## Sc_Al–O_N pair at the 180° (11-20) domain wall in wurtzite AlN, armchair inversion domain boundary, charge state +1, defect pair at (0.333, 0.667, 0) and (-0.333, 0.333, 0) in the nonpolar parent cell, wall area 107 Å² per pair
r²SCAN+rVV10 results
shortest bond of Sc (at its best place at the wall): 1.98 Å
Bader charge of Sc (at its best place at the wall): 1.90 e
shortest bond of O (at its best place at the wall): 1.86 Å
Bader charge of O (at its best place at the wall): -1.72 e
shortest bond of Sc (in its preferred domain): 2.01 Å
Bader charge of Sc (in its preferred domain): 1.90 e

## Sc in place of Al at the 180° domain wall on (10-10) in wurtzite AlN, the zigzag inversion boundary IDB*, at -2% biaxial strain across the polar axis, charge 0, one defect per 92 Å² of wall
r²SCAN+rVV10 results
shortest bond of Sc (at its best place at the wall): 2.01 Å
Bader charge of Sc (at its best place at the wall): 1.86 e
shortest bond of Sc (in its preferred domain): 2.01 Å
Bader charge of Sc (in its preferred domain): 1.86 e